Computed values

| Compound | Space group | Functional | Result |
|---|---|---|---|
| Sc2MnAl | P4/mmm, #123 | DFT-r2SCAN | ε2^inter(0.5 eV) 43; ε2^inter(0.75 eV) 31; ε2^inter(1 eV) 31; ε2^inter(1.25 eV) 21; ε2^inter(1.5 eV) 16; ε2^inter(2 eV) 15 |
| Ti4VIr5 | Pmmm, #47 | DFT-r2SCAN | minimum V–V interatomic distance 2.54 Å; minimum titanium–iridium bond distance d_min 2.62 Å; minimum vanadium–iridium bond distance d_min 2.65 Å |
| Na2CaThSe4 | P2/m | r2SCAN+rVV10 | computed direct band gap 2.33 eV; computed energy gap including spin-orbit interaction 2.24 eV |
| La3RhAg2In3 | P-62m, #189 | DFT-r2SCAN | unscreened free-carrier plasma energy ħω_p 3.18 eV; lowest principal unscreened plasma frequency 3.08 eV; lowest bulk plasmon energy 11.80 eV; −ε′/ε″ (633 nm) 0.07; solar absorptance αs (opaque) 44 %; visible light transmittance of a 10 nm film 26 % |
| Mg2Rh5B2As | P4/mbm, #127 | DFT-r2SCAN | minimum rhodium–boron bond distance d_min 2.16 Å; minimum rhodium–arsenic bond distance d_min 2.58 Å; minimum magnesium–boron bond distance d_min 2.65 Å |
| 6R-tantalum(IV) sulfide | - | r2SCAN+rVV10 | elastic constant C11 201 GPa; elastic constant C12 53.6 GPa; elastic constant C13 8.5 GPa; elastic constant C33 48.9 GPa; elastic constant C44 15.6 GPa; elastic constant C14 4.4 GPa |
| Ca2Pt3Ge | R-3m, #166 | DFT-r2SCAN | 3d-projected local density of states at the Fermi level per eV per calcium atom 0.31; 5d-projected local density of states at the Fermi level per eV per platinum atom 0.26; 4s-projected local density of states at the Fermi level per eV per germanium atom 0.091; 4p-projected local density of states at the Fermi level per eV per germanium atom 0.40 |
| Li2Cu2NpS4 | C2/m, #12 | r2SCAN shifted to the HSE06 gap | principal refractive index at 589 nm (axis inclined 28° to c) 2.59; b-axis refractive index at 589 nm 2.76; refractive index at 589 nm in a direction 59° from the a axis 3.51 |
| U3Cu3Sb4 | I-43d, #220 | DFT-r2SCAN | average atomic basin volume of uranium from Bader analysis 22.5 Å³; average atomic basin volume of copper from Bader analysis 15.3 Å³; average atomic basin volume of antimony from Bader analysis 28.7 Å³ |
| CaMgGa4 | Immm, #71 | DFT-r2SCAN | reflectivity for light of wavelength 450 nm 69 %; reflectivity for light of wavelength 550 nm 67 %; reflectivity for light of wavelength 633 nm 63 %; reflectivity for light of wavelength 650 nm 62 % |
| Ca2HfTaN4 | P2/m | DFT-r2SCAN | unscreened free-carrier plasma energy ħω_p 4.41 eV; lowest principal unscreened plasma frequency 4.06 eV; lowest bulk plasmon energy 1.70 eV; spectral width of the transmission window above the plasmon 0.98 eV; solar absorptance αs (opaque) 58 %; visible light transmittance of a 10 nm film 88 % |
| BaSnTeO6 | P-31c | DFT-r2SCAN | average atomic basin volume of barium from Bader analysis 26.2 Å³; average atomic basin volume of tin from Bader analysis 10.2 Å³; average atomic basin volume of tellurium from Bader analysis 8.7 Å³; average atomic basin volume of oxygen from Bader analysis 16.3 Å³ |
| La3ZnAl3 | C2/m, #12 | DFT-r2SCAN | Al 3p orbital occupancy per atom 2.3; DOS-weighted average of E − EF over occupied Al 3p states -1.60 eV |
| LaRhGe2 | Cmcm, #63 | DFT-r2SCAN | average atomic basin volume of lanthanum from Bader analysis 22.1 Å³; average atomic basin volume of rhodium from Bader analysis 20.1 Å³; average atomic basin volume of germanium from Bader analysis 20.2 Å³ |
| Ce2Te4O11 | C2/c | r2SCAN+U | formation energy -2.1 eV atom⁻¹ |
| Na2TlScBr6 | R3, #146 | r2SCAN+rVV10 | principal component of the electric field gradient at the thallium site 4.16 ×10²¹ V/m²; EFG asymmetry parameter η at the Tl site 0.00; principal component of the electric field gradient at the scandium site -0.17 ×10²¹ V/m²; EFG asymmetry parameter η at the Sc site 0.00; Sc quadrupolar coupling magnitude 0.905 MHz; highest nuclear quadrupole resonance frequency of scandium 0.194 MHz |
| BaAg2VS4 | I222, #23 | DFT-r2SCAN | modulus of rigidity (G) 15.5 GPa; modulus of elasticity 41.1 GPa; Poisson ratio 0.33; crystal density 4.68 g/cm^3; inverse volume compressibility 39.0 GPa; Ranganathan–Ostoja-Starzewski anisotropy index 0.40 |
| Sc6SnSb2Se3 | C2/m, #12 | DFT-r2SCAN | DOS at EF with SOC 0.37 per eV per atom |
| Co8MnS8 | Fm-3m | DFT-r2SCAN | Mn quadrupolar coupling magnitude 1.34 MHz; highest nuclear quadrupole resonance frequency of manganese 0.403 MHz |
| La3Fe | Cmcm, #63 | DFT-r2SCAN | principal component of the electric field gradient at the iron site -1.17 ×10²¹ V/m²; EFG asymmetry parameter η at the Fe site 0.37 |
| Ba3Sn4Bi4 | Immm, #71 | r2SCAN+rVV10 | reflectivity for light of wavelength 450 nm 53 %; reflectivity for light of wavelength 550 nm 54 %; reflectivity for light of wavelength 633 nm 53 %; reflectivity for light of wavelength 650 nm 52 % |
| RbTlGeS3 | C2/m | r2SCAN+rVV10 | b-axis hole mass mh,b 0.60 m_0; effective mass of holes in a direction inclined at 2° to [10−1] 1.8 m_0; hole effective mass at 21 degrees from the direction perpendicular to the ab plane 4.2 m_0 |
| YMnNi4 | F-43m | DFT-r2SCAN | total magnetic moment per atom 0.9 Bohr magnetons per atom |
| Ca2Ni7GaP3 | I-4m2, #119 | DFT-r2SCAN | Fermi-level density of states 0.47 per eV per atom |
| MgPd6Al | P4/mmm | DFT-r2SCAN | unscreened free-carrier plasma energy ħω_p 5.31 eV; lowest principal unscreened plasma frequency 5.23 eV; −ε′/ε″ (633 nm) 0.26; solar absorptance αs (opaque) 34 %; visible light transmittance of a 10 nm film 20 %; width of the hyperbolic frequency range 0.00 eV |
| Sr3AuZn | Pmmn, #59 | DFT-r2SCAN | Drude plasma frequency 3.00 eV; vF,rms 4.09 ×10⁵ m/s; ρ0λ product 24.5 ×10⁻¹⁶ Ω m²; smallest intraband plasma frequency 2.72 eV; plasma frequency along the direction where it is highest 3.23 eV; resistivity × MFP along the best axis 22.4 ×10⁻¹⁶ Ω m² |
| La4Sb2AsS | P2/m, #10 | r2SCAN+rVV10 | average QTAIM charge of La 1.61 e; average QTAIM charge of Sb -1.62 e; average QTAIM charge of As -1.74 e; average QTAIM charge of S -1.47 e |
| Eu6ReO12 | R-3, #148 | DFT-r2SCAN | O 2p orbital occupancy per atom 4.8; DOS-weighted average of E − EF over occupied O 2p states -3.47 eV |
| Fe2C2N3H3F5 | C2/c, #15 | DFT-r2SCAN | total magnetic moment per atom 0.0 Bohr magnetons per atom |
| RuRhSn4 | I4/mcm | DFT-r2SCAN | principal component of the electric field gradient at the tin site -9.60 ×10²¹ V/m²; EFG asymmetry parameter η at the Sn site 0.65 |
| Nd2SiO5 | P21/c | r2SCAN shifted to the HSE06 gap | refractive index at 589 nm in a direction 24° from the a axis 1.86; b-axis refractive index at 589 nm 1.87; principal refractive index at 589 nm (axis inclined 42° to c) 1.90 |
| Li2PdF6 | P42/mnm | DFT-r2SCAN | Pd 4d orbital occupancy per atom 7.5; occupied Pd 4d band center relative to the valence band maximum -3.31 eV; F 2p orbital occupancy per atom 5.6; occupied F 2p band center relative to the valence band maximum -2.62 eV |